Relaxed structures from a DFT study of the Ga vacancy at the As core of the Lomer edge dislocation in GaAs (F-43m)

They can include metastable forms and reference structures, such as a clean host or a free molecule. Learned potentials proposed many of the starting structures, and made any amorphous part.

The defect in the dipole's cell (As280Ga279, charge -2), relaxed in r2SCAN:
559
Lattice="19.9079 -20.1493 -2.0116 19.9108 20.1493 1.9971 0 0 16.0337" pbc="T T T"
Ga 19.949 -17.993 -0.018
As 22.052 -16.557 -0.011
As 18.107 -16.462 0.002
Ga 24.444 -12.28 -0.01
Ga 16.55 -12.15 -0.01
Ga 20.456 -12.239 -0.008
Ga 12.634 -11.989 -0.012
As 26.519 -10.883 -0.01
As 18.536 -10.753 -0.008
As 22.468 -10.803 -0.009
As 10.617 -10.675 -0.005
As 14.64 -10.679 -0.008
Ga 8.622 -6.676 -0.002
Ga 12.6 -6.676 -0.007
Ga 16.507 -6.564 -0.008
Ga 20.384 -6.473 -0.009
Ga 24.407 -6.454 -0.01
Ga 28.509 -6.357 -0.011
Ga 32.567 -6.359 -0.012
As 10.611 -5.367 -0.005
As 6.714 -5.224 -0.003
As 14.508 -5.226 -0.005
As 18.364 -5.037 -0.007
As 22.332 -5.024 -0.008
As 26.379 -4.965 -0.01
As 34.66 -4.953 -0.013
As 30.532 -4.843 -0.011
Ga 9.396 -1.241 -0.008
Ga 11.831 -1.242 -0.001
Ga 5.544 -0.82 -0.003
Ga 15.68 -0.822 -0.006
Ga 1.521 -0.725 -0.001
Ga 19.699 -0.739 -0.007
Ga 23.743 -0.69 -0.008
Ga 27.88 -0.589 -0.01
Ga 37.222 -0.614 -0.014
As 32.755 -1.91 1.793
Ga 32.277 2.56 1.83
Ga 35.988 2.229 1.915
As 19.527 -19.396 1.985
Ga 18.309 -15.078 2.003
Ga 22.263 -15.139 1.994
As 20.343 -13.654 2.001
As 24.353 -13.736 1.993
As 16.468 -13.524 1.994
Ga 18.541 -9.362 1.996
Ga 22.473 -9.358 1.995
Ga 26.516 -9.388 1.993
Ga 10.614 -9.335 1.999
Ga 14.633 -9.336 1.995
As 8.601 -8.018 2.002
As 12.624 -8.017 1.998
As 16.584 -7.933 1.997
As 20.48 -7.898 1.996
As 24.478 -7.921 1.994
As 28.517 -7.875 1.99
Ga 10.611 -4.034 2
Ga 6.83 -3.861 2.002
Ga 14.39 -3.864 1.999
Ga 18.17 -3.624 1.996
Ga 22.15 -3.59 1.995
Ga 26.27 -3.493 1.989
Ga 34.669 -3.453 1.988
Ga 30.696 -3.352 2.026
As 8.784 -2.518 1.995
As 12.437 -2.519 2.004
As 5.103 -2.214 1.999
As 16.115 -2.215 1.998
As 20.056 -2.146 1.997
As 24.073 -2.115 1.993
As 36.922 -2.101 1.967
As 28.268 -2.027 1.984
Ga 8.185 1.909 1.999
Ga 13.046 1.909 2.001
Ga 4.056 2.103 2.001
Ga 17.181 2.099 1.998
Ga 21.199 2.149 1.996
Ga 25.144 2.205 1.988
Ga 28.813 2.679 1.968
As 10.618 3.104 2
As 6.246 3.467 1.999
As 14.992 3.463 2.001
As 19.1 3.584 1.999
As 23.076 3.64 1.997
As 26.785 3.934 1.994
As 34.272 3.902 1.985
As 30.584 4.235 1.978
Ga 8.608 7.721 2.001
Ga 12.633 7.721 2
Ga 16.702 7.867 2
Ga 20.693 7.902 1.998
Ga 24.59 8.008 1.996
Ga 28.513 8.161 1.992
As 10.619 9.242 2
As 14.627 9.265 2
As 18.68 9.338 1.999
As 22.603 9.399 1.997
As 26.504 9.468 1.996
Ga 24.624 13.589 1.996
Ga 16.715 13.708 1.999
Ga 20.739 13.687 1.998
As 18.791 15.133 1.997
As 22.765 15.114 1.996
Ga 33.144 -0.721 3.899
As 35.386 0.84 3.942
Ga 19.928 -18.006 3.991
As 22.032 -16.565 3.995
As 18.056 -16.508 3.994
Ga 24.44 -12.282 3.998
Ga 16.546 -12.15 3.996
Ga 20.453 -12.242 4.004
Ga 12.633 -11.986 4
As 26.516 -10.885 3.996
As 18.533 -10.755 4
As 22.464 -10.804 4.001
As 10.615 -10.675 4.004
As 14.638 -10.678 4.001
Ga 8.622 -6.676 4.006
Ga 12.6 -6.676 4.002
Ga 16.506 -6.564 4.001
Ga 20.382 -6.474 4
Ga 24.401 -6.457 3.997
Ga 28.483 -6.386 4.003
Ga 32.573 -6.382 4.005
As 10.61 -5.367 4.004
As 6.715 -5.224 4.005
As 14.507 -5.226 4.003
As 18.363 -5.037 4.001
As 22.329 -5.025 3.999
As 26.374 -4.969 3.992
As 34.668 -4.971 3.98
As 30.516 -4.885 4
Ga 9.393 -1.24 4
Ga 11.829 -1.24 4.007
Ga 5.535 -0.821 4.004
Ga 15.682 -0.822 4.002
Ga 1.507 -0.735 4
Ga 19.703 -0.74 4
Ga 23.75 -0.695 3.995
Ga 37.258 -0.688 3.966
Ga 27.857 -0.626 3.973
As 7.74 0.524 4.001
As 13.482 0.524 4.005
As 3.662 0.696 4.002
As 17.559 0.694 4.002
As 21.595 0.747 4
As 25.638 0.82 3.996
As 29.305 1.349 3.984
As 31.794 1.339 3.962
Ga 10.618 4.634 4.005
Ga 6.408 4.911 4.004
Ga 14.828 4.909 4.004
Ga 18.883 5.008 4.003
Ga 22.853 5.053 4
Ga 26.684 5.302 3.994
Ga 34.364 5.279 3.97
Ga 30.546 5.544 3.971
As 8.585 6.211 4.004
As 12.652 6.21 4.004
As 16.793 6.409 4.004
As 20.813 6.477 4.003
As 24.668 6.633 4.001
As 28.534 6.821 3.991
As 32.539 6.835 3.994
Ga 10.622 10.752 4.006
Ga 14.63 10.761 4.005
Ga 18.666 10.79 4.002
Ga 22.593 10.795 4.001
Ga 26.505 10.814 4
As 16.662 12.227 4
As 24.554 12.217 4
As 12.626 12.272 4.003
As 20.654 12.255 4
Ga 22.951 16.531 4
Ga 18.943 16.586 3.993
As 21.064 18.007 3.994
As 19.527 -19.4 6.003
Ga 18.284 -15.106 6.002
Ga 22.253 -15.144 6.001
As 20.325 -13.671 6.002
As 24.345 -13.741 5.999
As 16.472 -13.519 6.004
Ga 18.537 -9.363 6.004
Ga 22.472 -9.357 6.002
Ga 26.509 -9.398 6.004
Ga 10.612 -9.335 6.008
Ga 14.632 -9.334 6.005
As 8.601 -8.018 6.01
As 12.623 -8.018 6.006
As 16.582 -7.932 6.005
As 20.477 -7.899 6.004
As 24.477 -7.922 6.001
As 28.511 -7.89 6.004
Ga 10.611 -4.034 6.008
Ga 6.831 -3.861 6.01
Ga 14.39 -3.863 6.007
Ga 18.171 -3.624 6.005
Ga 22.149 -3.592 6.003
Ga 26.252 -3.516 5.998
Ga 34.794 -3.531 5.991
Ga 30.553 -3.386 5.996
As 8.785 -2.518 6.004
As 12.437 -2.519 6.012
As 5.104 -2.215 6.008
As 16.116 -2.215 6.007
As 20.058 -2.147 6.005
As 24.075 -2.115 6.002
As 36.957 -2.109 5.987
As 28.246 -2.022 5.995
As 32.808 -2.026 5.995
Ga 8.177 1.907 6.007
Ga 13.046 1.908 6.009
Ga 4.041 2.097 6.008
Ga 17.182 2.097 6.006
Ga 21.201 2.146 6.004
Ga 25.143 2.201 6
Ga 35.9 2.179 5.959
Ga 28.805 2.672 5.987
Ga 32.264 2.657 5.973
As 10.615 3.102 6.008
As 6.235 3.463 6.006
As 14.992 3.462 6.008
As 19.101 3.583 6.007
As 23.076 3.639 6.006
As 26.781 3.932 6.001
As 34.279 3.932 5.994
As 30.538 4.272 5.995
Ga 8.605 7.718 6.009
Ga 12.633 7.718 6.009
Ga 16.704 7.865 6.008
Ga 20.694 7.901 6.006
Ga 24.591 8.008 6.005
Ga 28.516 8.156 5.996
As 10.617 9.237 6.008
As 14.628 9.261 6.007
As 18.682 9.337 6.006
As 22.604 9.399 6.005
As 26.507 9.465 6.002
Ga 24.625 13.588 6.005
Ga 16.73 13.693 6.004
Ga 20.742 13.686 6.003
As 18.795 15.134 5.997
As 22.767 15.113 6.003
Ga 19.928 -18.006 8.015
As 22.032 -16.565 8.006
As 18.056 -16.508 8.011
Ga 24.437 -12.287 8.004
Ga 16.545 -12.15 8.013
Ga 20.452 -12.242 8
Ga 12.633 -11.986 8.014
As 26.512 -10.893 8.005
As 18.532 -10.755 8.008
As 22.464 -10.805 8.002
As 10.615 -10.675 8.013
As 14.638 -10.678 8.009
Ga 8.623 -6.676 8.015
Ga 12.6 -6.676 8.011
Ga 16.506 -6.564 8.01
Ga 20.382 -6.474 8.007
Ga 24.398 -6.462 8.007
Ga 28.48 -6.388 8.006
Ga 32.577 -6.39 8.005
As 10.611 -5.367 8.012
As 6.715 -5.224 8.013
As 14.507 -5.225 8.011
As 18.363 -5.036 8.009
As 22.33 -5.025 8.008
As 26.372 -4.971 8.007
As 34.679 -4.98 8.005
As 30.523 -4.871 8.005
Ga 9.392 -1.24 8.009
Ga 11.829 -1.24 8.016
Ga 5.534 -0.822 8.014
Ga 15.683 -0.822 8.011
Ga 1.509 -0.74 8.015
Ga 19.704 -0.741 8.01
Ga 23.749 -0.698 8.009
Ga 37.28 -0.705 8.002
Ga 27.85 -0.63 8.007
Ga 33.207 -0.639 8.004
As 7.738 0.523 8.01
As 13.483 0.524 8.014
As 3.659 0.695 8.013
As 17.56 0.693 8.011
As 21.597 0.746 8.01
As 25.638 0.819 8.009
As 35.404 0.828 8.001
As 31.776 1.349 8.005
As 29.29 1.351 8.006
Ga 10.616 4.631 8.012
Ga 6.402 4.907 8.011
Ga 14.829 4.907 8.012
Ga 18.884 5.006 8.011
Ga 22.853 5.052 8.01
Ga 26.686 5.299 8.007
Ga 34.372 5.29 8.003
Ga 30.534 5.561 8.005
As 8.581 6.207 8.011
As 12.651 6.207 8.012
As 16.794 6.406 8.012
As 20.814 6.476 8.011
As 24.669 6.631 8.009
As 28.525 6.832 8.007
As 32.538 6.835 8.004
Ga 10.619 10.74 8.015
Ga 14.636 10.751 8.014
Ga 18.671 10.784 8.011
Ga 22.595 10.795 8.009
Ga 26.508 10.809 8.009
As 16.667 12.22 8.008
As 24.557 12.214 8.008
As 12.628 12.258 8.014
As 20.655 12.256 8.008
Ga 22.956 16.529 8.008
Ga 18.972 16.563 8.004
As 21.069 18.006 8.005
As 19.527 -19.396 10.021
Ga 18.309 -15.078 10.002
Ga 22.262 -15.14 10.01
As 20.343 -13.654 10.003
As 24.351 -13.738 10.009
As 16.468 -13.524 10.015
Ga 18.54 -9.362 10.012
Ga 22.471 -9.36 10.008
Ga 26.509 -9.399 10.007
Ga 10.614 -9.335 10.018
Ga 14.632 -9.336 10.015
As 8.601 -8.018 10.019
As 12.624 -8.017 10.015
As 16.583 -7.933 10.013
As 20.479 -7.898 10.011
As 24.476 -7.924 10.011
As 28.511 -7.89 10.007
Ga 10.612 -4.035 10.017
Ga 6.831 -3.862 10.018
Ga 14.39 -3.863 10.015
Ga 18.171 -3.624 10.014
Ga 22.149 -3.592 10.013
Ga 26.252 -3.516 10.015
Ga 34.794 -3.53 10.017
Ga 30.553 -3.386 10.015
As 8.785 -2.518 10.012
As 12.437 -2.518 10.021
As 5.104 -2.215 10.018
As 16.116 -2.215 10.016
As 20.058 -2.147 10.015
As 24.075 -2.115 10.015
As 36.957 -2.109 10.018
As 28.246 -2.022 10.018
As 32.808 -2.026 10.013
Ga 8.177 1.907 10.016
Ga 13.046 1.908 10.017
Ga 4.041 2.097 10.019
Ga 17.183 2.097 10.015
Ga 21.201 2.146 10.015
Ga 25.143 2.201 10.018
Ga 35.9 2.18 10.043
Ga 28.805 2.672 10.024
Ga 32.264 2.657 10.037
As 10.615 3.101 10.016
As 6.235 3.463 10.015
As 14.993 3.461 10.017
As 19.101 3.582 10.016
As 23.076 3.639 10.015
As 26.781 3.932 10.014
As 34.279 3.932 10.012
As 30.538 4.272 10.015
Ga 8.603 7.713 10.016
Ga 12.633 7.713 10.016
Ga 16.706 7.861 10.016
Ga 20.696 7.9 10.015
Ga 24.591 8.008 10.013
Ga 28.516 8.156 10.018
As 10.617 9.231 10.016
As 14.63 9.255 10.016
As 18.683 9.335 10.016
As 22.604 9.399 10.013
As 26.507 9.465 10.015
Ga 24.627 13.587 10.012
Ga 16.743 13.68 10.016
Ga 20.747 13.681 10.014
As 18.801 15.13 10.014
As 22.769 15.114 10.012
Ga 19.948 -17.993 12.025
As 22.052 -16.558 12.014
As 18.107 -16.461 12.003
Ga 24.443 -12.281 12.013
Ga 16.55 -12.15 12.019
Ga 20.456 -12.239 12.013
Ga 12.634 -11.989 12.026
As 26.518 -10.884 12.015
As 18.536 -10.753 12.016
As 22.467 -10.803 12.013
As 10.617 -10.675 12.022
As 14.64 -10.679 12.018
Ga 8.622 -6.676 12.023
Ga 12.601 -6.676 12.019
Ga 16.507 -6.565 12.018
Ga 20.383 -6.474 12.016
Ga 24.401 -6.459 12.016
Ga 28.484 -6.386 12.008
Ga 32.573 -6.382 12.005
As 10.611 -5.367 12.021
As 6.715 -5.224 12.022
As 14.508 -5.226 12.02
As 18.363 -5.037 12.018
As 22.329 -5.025 12.017
As 26.374 -4.97 12.021
As 34.668 -4.971 12.029
As 30.516 -4.885 12.012
Ga 9.393 -1.24 12.017
Ga 11.829 -1.241 12.025
Ga 5.535 -0.821 12.024
Ga 15.682 -0.822 12.02
Ga 1.507 -0.735 12.031
Ga 19.703 -0.74 12.02
Ga 23.75 -0.695 12.022
Ga 37.258 -0.688 12.039
Ga 27.857 -0.626 12.04
As 7.74 0.524 12.02
As 13.482 0.524 12.023
As 3.662 0.696 12.024
As 17.559 0.694 12.02
As 21.595 0.747 12.019
As 25.638 0.82 12.022
As 29.306 1.349 12.028
As 31.795 1.34 12.048
Ga 10.618 4.631 12.021
Ga 6.407 4.909 12.02
Ga 14.829 4.907 12.021
Ga 18.884 5.007 12.02
Ga 22.853 5.053 12.021
Ga 26.685 5.302 12.02
Ga 34.363 5.279 12.036
Ga 30.546 5.544 12.039
As 8.584 6.208 12.021
As 12.652 6.207 12.021
As 16.794 6.407 12.022
As 20.814 6.477 12.02
As 24.668 6.633 12.017
As 28.534 6.821 12.023
As 32.539 6.836 12.014
Ga 10.619 10.74 12.019
Ga 14.635 10.75 12.019
Ga 18.671 10.785 12.02
Ga 22.594 10.794 12.019
Ga 26.506 10.814 12.018
As 16.667 12.22 12.023
As 24.554 12.217 12.017
As 12.628 12.257 12.019
As 20.655 12.255 12.02
Ga 22.956 16.528 12.019
Ga 18.972 16.563 12.024
As 21.069 18.006 12.02
Ga 33.144 -0.721 12.108
As 35.386 0.841 12.06
As 19.547 -19.392 14.02
Ga 18.315 -15.074 14.02
Ga 22.268 -15.136 14.019
As 20.348 -13.651 14.019
As 24.357 -13.734 14.018
As 16.472 -13.521 14.021
Ga 18.541 -9.362 14.021
Ga 22.473 -9.358 14.019
Ga 26.517 -9.388 14.019
Ga 10.614 -9.335 14.025
Ga 14.634 -9.336 14.022
As 8.601 -8.018 14.027
As 12.625 -8.018 14.023
As 16.584 -7.933 14.022
As 20.48 -7.898 14.021
As 24.478 -7.921 14.02
As 28.517 -7.875 14.022
Ga 10.611 -4.034 14.025
Ga 6.83 -3.861 14.027
Ga 14.39 -3.864 14.023
Ga 18.171 -3.624 14.022
Ga 22.15 -3.59 14.021
Ga 26.27 -3.494 14.024
Ga 34.67 -3.452 14.02
Ga 30.695 -3.35 13.985
As 8.784 -2.517 14.021
As 12.438 -2.519 14.029
As 5.103 -2.214 14.027
As 16.115 -2.215 14.024
As 20.057 -2.147 14.023
As 24.074 -2.115 14.024
As 36.922 -2.102 14.037
As 28.268 -2.027 14.03
Ga 8.185 1.908 14.024
Ga 13.046 1.909 14.026
Ga 4.055 2.102 14.027
Ga 17.181 2.098 14.024
Ga 21.2 2.148 14.023
Ga 25.145 2.204 14.03
Ga 28.814 2.679 14.043
As 10.618 3.103 14.025
As 6.246 3.466 14.024
As 14.992 3.462 14.026
As 19.1 3.584 14.025
As 23.077 3.64 14.024
As 26.785 3.933 14.02
As 34.272 3.902 14.021
As 30.584 4.236 14.033
Ga 8.606 7.718 14.025
Ga 12.633 7.718 14.025
Ga 16.704 7.865 14.025
Ga 20.694 7.902 14.024
Ga 24.59 8.008 14.022
Ga 28.513 8.161 14.022
As 10.618 9.237 14.026
As 14.628 9.261 14.026
As 18.681 9.337 14.026
As 22.603 9.399 14.022
As 26.504 9.468 14.021
Ga 24.625 13.588 14.022
Ga 16.73 13.693 14.027
Ga 20.742 13.685 14.026
As 18.796 15.134 14.031
As 22.767 15.114 14.023
Ga 35.989 2.231 14.086
As 32.756 -1.909 14.215
Ga 32.277 2.56 14.181
As 7.747 0.525 16.027
As 13.482 0.524 16.031
As 3.676 0.7 16.03
As 17.556 0.694 16.028
As 21.589 0.748 16.027
As 25.631 0.815 16.026
As 35.378 0.907 16.017
As 31.838 0.995 16.022
As 29.347 1.354 16.023
Ga 10.62 4.634 16.029
Ga 6.411 4.912 16.029
Ga 14.829 4.909 16.03
Ga 18.882 5.008 16.028
Ga 22.851 5.054 16.027
Ga 26.684 5.302 16.024
Ga 34.375 5.272 16.02
Ga 30.533 5.548 16.023
As 8.587 6.212 16.03
As 12.652 6.21 16.03
As 16.793 6.409 16.03
As 20.812 6.478 16.028
As 24.667 6.633 16.026
As 28.528 6.828 16.024
As 32.541 6.827 16.021
Ga 10.622 10.752 16.028
Ga 14.63 10.761 16.028
Ga 18.666 10.79 16.029
Ga 22.593 10.795 16.027
Ga 26.505 10.814 16.026
As 16.662 12.227 16.032
As 24.554 12.217 16.025
As 12.626 12.272 16.031
As 20.654 12.255 16.028
Ga 22.951 16.532 16.027
Ga 18.944 16.585 16.035
As 21.064 18.008 16.03
